amorphous In-Ga-Zn-O (In:Ga:Zn = 1:4:1), Ga atom (bonded to 5 O; 2.59 Å from the defect) at interstitial H (charge -1; as a hydroxyl; nearest metals Ga at 2.4 Å, Ga at 2.5 Å, Ga at 2.6 Å, Ga at 3.0 Å and In at 3.1 Å) / DFT (r2SCAN) (remark: such values missed their lab check; a learned potential made the glass; metals trap two of the electrons, and in HSE06 such forms are almost never as stable as charge +1) / ⁷¹Ga quadrupole coupling C_Q (eQV_zz/h): 27.6 MHz / asymmetry parameter of the nuclear quadrupole interaction: 0.44
amorphous In-Ga-O with In:Ga = 1:5, Ga atom (bonded to 4 O; 2.98 Å from the defect) at interstitial H (charge -1; as a hydroxyl; nearest metals Ga at 2.4 Å, Ga at 2.5 Å, In at 2.6 Å, Ga at 3.0 Å and Ga at 3.1 Å) / HSE06 on r2SCAN geometries (remark: such values missed their lab check; a learned potential made the glass; metals trap two of the electrons, and in HSE06 such forms are almost never as stable as charge +1) / ⁷¹Ga quadrupole coupling C_Q (eQV_zz/h): -13.2 MHz
amorphous Ga2O3, Ga atom (bonded to 4 O; 2.50 Å from the defect) at an O vacancy (charge +2; the missing O was bonded to 3 Ga; nearest metals Ga at 1.8 Å, Ga at 2.5 Å, Ga at 2.5 Å, Ga at 2.5 Å and Ga at 3.1 Å) / LAK on r2SCAN geometries (remark: such values missed their lab check; a learned potential made the glass; includes a lasting rearrangement of the glass) / ⁷¹Ga quadrupole coupling C_Q (eQV_zz/h): -13.4 MHz
amorphous Ga-Zn oxide (Ga:Zn = 5:1), Ga atom (bonded to 4 O; 3.26 Å from the defect) at interstitial H (charge -1; as a hydroxyl; nearest metals Ga at 2.4 Å, Ga at 2.5 Å, Ga at 2.6 Å, Ga at 3.1 Å and Ga at 3.2 Å) / HSE06 on r2SCAN geometries (remark: such values missed their lab check; a learned potential made the glass; metals trap two of the electrons; includes a lasting rearrangement of the glass) / ⁷¹Ga quadrupole coupling C_Q (eQV_zz/h): 20.5 MHz
amorphous In-Ga-Zn-O (In:Ga:Zn = 3:2:1), Ga atom (bonded to 4 O at 1.78 to 1.87 Å), defect-free, melt-quenched sample 8 / r2SCAN with semicore states (remark: such values missed their lab check; a learned potential made the glass) / ⁷¹Ga quadrupole coupling C_Q (eQV_zz/h): -16.5 MHz
amorphous In-Ga-Zn oxide (In:Ga:Zn = 2:3:1), Ga atom (bonded to 5 O at 1.91 to 1.95 Å), defect-free, quenched sample 5 / LAK on r2SCAN geometries (remark: such values missed their lab check; a learned potential made the glass) / ⁷¹Ga quadrupole coupling C_Q (eQV_zz/h): 11.2 MHz
amorphous InGaZnO$_{4}$ with a low mass density of 4.75 g cm⁻³, Ga atom (bonded to 4 O; 3.02 Å from the defect) at an O vacancy holding one H (charge +1; as H on metal; the missing O was bonded to 2 In and 1 Ga; nearest metals Ga at 1.7 Å, In at 2.2 Å, In at 2.3 Å, Ga at 3.0 Å and Zn at 3.1 Å) / DFT (r2SCAN) (remark: such values missed their lab check; a learned potential made the glass) / ⁷¹Ga quadrupole coupling C_Q (eQV_zz/h): 15.7 MHz / asymmetry parameter of the nuclear quadrupole interaction: 0.78
amorphous In-Ga-O with In:Ga = 1:2, Ga atom (bonded to 5 O; 3.93 Å from the defect) at interstitial H (charge -1; as a hydroxyl; nearest metals Ga at 2.4 Å, Ga at 2.5 Å, Ga at 2.8 Å, In at 2.9 Å and In at 3.2 Å) / LAK on r2SCAN geometries (remark: such values missed their lab check; a learned potential made the glass; metals trap two of the electrons, and in HSE06 such forms are almost never as stable as charge +1; includes a lasting rearrangement of the glass) / ⁷¹Ga quadrupole coupling C_Q (eQV_zz/h): 9.8 MHz
amorphous Ga-Zn-O with Ga:Zn = 2:1, Ga atom (bonded to 4 O at 1.81 to 1.87 Å) (the 3rd highest in coupling of 3 such), defect-free, melt-quenched sample 5 / LAK on r2SCAN geometries (remark: such values missed their lab check; a learned potential made the glass) / ⁷¹Ga quadrupole coupling C_Q (eQV_zz/h): -13.4 MHz
amorphous Ga-Zn-O with Ga:Zn = 1:1, Ga atom (bonded to 4 O; 2.39 Å from the defect) at interstitial H (charge +1; as a hydroxyl; nearest metals Ga at 2.4 Å, Ga at 2.5 Å, Ga at 2.6 Å, Zn at 2.9 Å and Zn at 3.1 Å) / DFT (r2SCAN) (remark: such values missed their lab check; a learned potential made the glass; includes a lasting rearrangement of the glass) / ⁷¹Ga quadrupole coupling C_Q (eQV_zz/h): -25.7 MHz / asymmetry parameter of the nuclear quadrupole interaction: 0.39